Simulation summary

* gaseous SbO2Br, name: bromodioxoantimony: binary-encounter-Bethe (BEB) theory on Hartree-Fock orbitals with an ωB97M-V threshold (remark: not checked against measurements) peak total electron-impact ionization cross section 9.55 Å², electron energy at the peak of the ionization cross section 78 eV
* gaseous Hf(NMe2)2(OH)2, name: bis(dimethylamido)dihydroxohafnium: binary-encounter-Bethe (BEB) theory on Hartree-Fock orbitals with an ωB97M-V threshold (remark: not checked against measurements; Hartree-Fock's electronic state may differ from DFT's) peak total electron-impact ionization cross section 23.1 Å², electron energy at the peak of the ionization cross section 80 eV
* gaseous SiH2(OH2), name: aquadihydridosilicon: binary-encounter-Bethe (BEB) theory on Hartree-Fock orbitals with an ωB97M-V threshold (remark: not checked against measurements) peak total electron-impact ionization cross section 7.26 Å², electron energy at the peak of the ionization cross section 59 eV
* gaseous SiF2(NHMe), name: difluoro(methylamido)silicon: binary-encounter-Bethe (BEB) theory on Hartree-Fock orbitals with an ωB97M-V threshold (remark: not checked against measurements) peak total electron-impact ionization cross section 9.04 Å², electron energy at the peak of the ionization cross section 90 eV
* gaseous GeH, name: germylidyne radical: binary-encounter-Bethe (BEB) theory on Hartree-Fock orbitals with an ωB97M-V threshold peak total electron-impact ionization cross section 5.06 Å²
* gaseous Si(O)Me, name: methyloxosilicon: binary-encounter-Bethe (BEB) theory on Hartree-Fock orbitals with an ωB97M-V threshold (remark: not checked against measurements) peak total electron-impact ionization cross section 7.27 Å², electron energy at the peak of the ionization cross section 76 eV
* gaseous P(CF3)3, name: tris(trifluoromethyl)phosphine: binary-encounter-Bethe (BEB) theory on Hartree-Fock orbitals with an ωB97M-V threshold (remark: not checked against measurements) peak total electron-impact ionization cross section 14.3 Å², electron energy at the peak of the ionization cross section 120 eV
* gaseous ZnMe2(PMe3), name: dimethyl(trimethylphosphine)zinc: binary-encounter-Bethe (BEB) theory on Hartree-Fock orbitals with an ωB97M-V threshold (remark: not checked against measurements) peak total electron-impact ionization cross section 21.4 Å², electron energy at the peak of the ionization cross section 72 eV
* gaseous SiH2(NCMe), name: (acetonitrile)dihydridosilicon: binary-encounter-Bethe (BEB) theory on Hartree-Fock orbitals with an ωB97M-V threshold (remark: not checked against measurements) peak total electron-impact ionization cross section 11.0 Å², electron energy at the peak of the ionization cross section 62 eV
* gaseous CF3CF=CH2, name: 2,3,3,3-tetrafluoropropene: binary-encounter-Bethe (BEB) theory on Hartree-Fock orbitals with an ωB97M-V threshold peak total electron-impact ionization cross section 8.64 Å²
* gaseous Ga(OAc)3, name: tris(acetato)gallium: binary-encounter-Bethe (BEB) theory on Hartree-Fock orbitals with an ωB97M-V threshold (remark: not checked against measurements) peak total electron-impact ionization cross section 22.9 Å², electron energy at the peak of the ionization cross section 92 eV
* gaseous CFBrI2, name: bromofluorodiiodomethane: binary-encounter-Bethe (BEB) theory on Hartree-Fock orbitals with an ωB97M-V threshold (remark: not checked against measurements) peak total electron-impact ionization cross section 15.8 Å², electron energy at the peak of the ionization cross section 64 eV
* gaseous MoO2Cl(OEt), name: chloro(ethoxo)dioxomolybdenum: binary-encounter-Bethe (BEB) theory on Hartree-Fock orbitals with an ωB97M-V threshold (remark: not checked against measurements; Hartree-Fock's electronic state may differ from DFT's) peak total electron-impact ionization cross section 14.9 Å², electron energy at the peak of the ionization cross section 89 eV
* gaseous NbF5(OH2), name: aquapentafluoroniobium: binary-encounter-Bethe (BEB) theory on Hartree-Fock orbitals with an ωB97M-V threshold (remark: not checked against measurements; its ionization threshold is unsure; Hartree-Fock's electronic state may differ from DFT's) peak total electron-impact ionization cross section 9.83 Å², electron energy at the peak of the ionization cross section 122 eV
* gaseous Al(SH)3, name: tris(sulfanyl)aluminium: binary-encounter-Bethe (BEB) theory on Hartree-Fock orbitals with an ωB97M-V threshold (remark: not checked against measurements) peak total electron-impact ionization cross section 14.5 Å², electron energy at the peak of the ionization cross section 60 eV
* gaseous MoHF5, name: pentafluorohydridomolybdenum: binary-encounter-Bethe (BEB) theory on Hartree-Fock orbitals with an ωB97M-V threshold (remark: not checked against measurements; Hartree-Fock's electronic state may differ from DFT's) peak total electron-impact ionization cross section 8.29 Å², electron energy at the peak of the ionization cross section 124 eV